{"formula": "NbSiSe", "sg": "#129", "case": "neutral V_{Nb}, pure-element reservoirs, 48-atom supercell", "xc": "HSE06+D3(BJ)", "remark": "doubtful: it includes the strain energy of another functional's geometry", "formation energy [eV]": 3.05}
{"formula": "GeSe", "sg": "Cm", "case": "neutral Cu interstitial, 30-atom cell, Ge-rich", "xc": "DFT-PBEsol", "formation energy [eV]": 0.70}
{"formula": "Sn2Si5C6Ge", "sg": "P1", "case": "neutral Ge interstitial, 28-atom cell, from the pure elements", "xc": "PET-MAD-S 1.6 (machine-learned potential)", "formation energy [eV]": 6.13}
{"formula": "Ag2Al", "sg": "#189", "case": "neutral Al_{Ag} (12-fold site), supercell of 27 atoms, under aluminum-rich conditions", "xc": "PET-OMAD-S (machine-learned potential)", "formation energy [eV]": 0.19}
{"formula": "In4NAs2Sb", "sg": "R3m", "case": "neutral In vacancy (next to 1 As and 3 Sb), 32-atom cell, from the pure elements", "xc": "DFT (LDA)", "remark": "doubtful: it includes the strain energy of another functional's geometry", "formation energy [eV]": 1.55}
{"formula": "MgCu2SnSe4", "sg": "#121", "case": "neutral V_{Se}, pure-element reservoirs, 32-atom supercell", "xc": "PBEsol+D3", "remark": "doubtful: it includes the strain energy of another functional's geometry", "formation energy [eV]": 1.91}
{"formula": "Rh2Ni5Al7", "sg": "#10", "case": "neutral V_{Al} (site 1 of 4), pure-element reservoirs, 28-atom supercell", "xc": "SevenNet-0 (machine-learned potential)", "formation energy [eV]": 1.86}
{"formula": "PtVMoSe6", "case": "neutral Va_{Se} (next to 2 Mo and 1 V) in a sheet, pure-element reservoirs, 27-atom supercell", "xc": "DFT-HSE06", "remark": "doubtful: it includes the strain energy of another functional's geometry", "formation energy [eV]": 2.52}
{"formula": "RhPd3", "sg": "#221", "case": "neutral V_{Pd}, supercell of 32 atoms, under rhodium-rich conditions", "xc": "DFT-HSE06", "remark": "doubtful: it includes the strain energy of another functional's geometry", "formation energy [eV]": 1.54}
{"formula": "Ti5Nb5Si6", "sg": "#8", "case": "neutral V_{Si} (site 2 of 4), pure-element reservoirs, 48-atom supercell", "xc": "DFT-HSE06", "remark": "doubtful: it includes the strain energy of another functional's geometry", "formation energy [eV]": 3.92}
{"formula": "RuPtO4", "sg": "#14", "case": "neutral B_{i}, pure-element reservoirs, 24-atom supercell", "xc": "DFT-HSE06", "remark": "doubtful: it includes the strain energy of another functional's geometry", "formation energy [eV]": -1.49}
{"formula": "VMnAl2", "sg": "#123", "case": "neutral He_{i}, pure-element reservoirs, 32-atom supercell", "xc": "r2SCAN+rVV10", "remark": "doubtful: it includes the strain energy of another functional's geometry", "formation energy [eV]": 4.65}
{"formula": "MgZnAl", "sg": "#157", "case": "neutral V_{Zn} (next to 6 Al and 3 Mg), pure-element reservoirs, 27-atom supercell", "xc": "PET-OMAD-S (machine-learned potential)", "formation energy [eV]": 0.83}
{"formula": "InGaSTe", "sg": "P-6m2", "case": "neutral Te-on-S antisite, 32-atom cell, from the pure elements", "xc": "HSE06+D3(BJ)", "remark": "doubtful: it includes the strain energy of another functional's geometry", "formation energy [eV]": 0.27}
{"formula": "FePd7", "sg": "I4/mmm", "case": "neutral Pd vacancy (next to 2 Fe and 10 Pd), 32-atom cell, Fe-rich", "xc": "DFT-HSE06", "remark": "doubtful: it includes the strain energy of another functional's geometry", "formation energy [eV]": 1.03}
{"formula": "TaSn2SSe5", "sg": "#156", "case": "neutral S_{Se} (site 2 of 5), pure-element reservoirs, 36-atom supercell", "xc": "r2SCAN+D3(BJ)", "formation energy [eV]": -0.29}
{"formula": "WVS2Se2", "sg": "#6", "case": "neutral S_{i}, pure-element reservoirs, 24-atom supercell", "xc": "SOGGA", "remark": "doubtful: it includes the strain energy of another functional's geometry", "formation energy [eV]": 1.07}
{"formula": "MgZn5S5Te", "sg": "#156", "case": "neutral V_{S} (site 1 of 5), pure-element reservoirs, 48-atom supercell", "xc": "DFT-r2SCAN", "formation energy [eV]": 4.34}
{"formula": "CsLaTe2", "sg": "#194", "case": "neutral V_{Te}, pure-element reservoirs, 32-atom supercell", "xc": "DFT-r2SCAN", "formation energy [eV]": 4.47}
{"formula": "RbLi2SbSe4", "sg": "#121", "case": "neutral Kr_{i}, pure-element reservoirs, 64-atom supercell", "xc": "SCAN", "remark": "doubtful: it includes the strain energy of another functional's geometry", "formation energy [eV]": 1.37}
{"formula": "Ti6Cr2C3N5", "sg": "#1", "case": "neutral V_{C} (site 2 of 3), pure-element reservoirs, 32-atom supercell", "xc": "r2SCAN+rVV10", "remark": "doubtful: it includes the strain energy of another functional's geometry", "formation energy [eV]": 1.29}
{"formula": "InAs", "sg": "#136", "case": "neutral In_{i}, supercell of 32 atoms, under indium-rich conditions", "xc": "PBEsol+D3", "remark": "doubtful: it includes the strain energy of another functional's geometry", "formation energy [eV]": 1.01}
{"formula": "Y8PtGe3Te4", "sg": "#166", "case": "neutral V_{Ge}, pure-element reservoirs, 32-atom supercell", "xc": "DFT-r2SCAN", "formation energy [eV]": 2.83}
{"formula": "In2Ga6N7Sb", "sg": "#6", "case": "neutral Li_{i}, pure-element reservoirs, 32-atom supercell", "xc": "SG4", "remark": "doubtful: it includes the strain energy of another functional's geometry", "formation energy [eV]": -0.48}
{"formula": "Pb8Se3Te5", "sg": "#115", "case": "neutral Te_{i}, pure-element reservoirs, 32-atom supercell", "xc": "rVV10", "remark": "doubtful: it includes the strain energy of another functional's geometry", "formation energy [eV]": 2.34}
{"formula": "InAl7N8", "sg": "#8", "case": "neutral V_{Al} (site 2 of 5), pure-element reservoirs, 32-atom supercell", "xc": "DFT-PBEsol", "remark": "doubtful", "formation energy [eV]": 9.14}
{"formula": "Ga7P6As", "sg": "Cm", "case": "neutral P vacancy (site 6 of 6), 28-atom cell, from the pure elements", "xc": "DFT-r2SCAN", "formation energy [eV]": 3.74}
{"formula": "ZrTiGe4O12", "sg": "#5", "case": "neutral Ti_{i}, pure-element reservoirs, 36-atom supercell", "xc": "DFT-r2SCAN", "formation energy [eV]": -1.77}
{"formula": "Ga8P5As3", "sg": "#1", "case": "neutral P_{As} (site 2 of 3), pure-element reservoirs, 32-atom supercell", "xc": "DFT-HSE06", "remark": "doubtful: it includes the strain energy of another functional's geometry", "formation energy [eV]": -0.10}
{"formula": "WTi2VO8", "sg": "#65", "case": "neutral W_{Ti}, pure-element reservoirs, 24-atom supercell", "xc": "DFT-HSE06", "remark": "not the ground state; doubtful: it includes the strain energy of another functional's geometry", "formation energy [eV]": 4.43}
{"formula": "RhBi4", "sg": "C2/m", "case": "neutral Rh vacancy, 30-atom cell, Rh-rich", "xc": "DFT-r2SCAN", "formation energy [eV]": 1.10}
{"formula": "NbMnPd14", "sg": "#123", "case": "neutral V_{Pd} (site 2 of 5), pure-element reservoirs, 32-atom supercell", "xc": "DFT-r2SCAN", "formation energy [eV]": 1.29}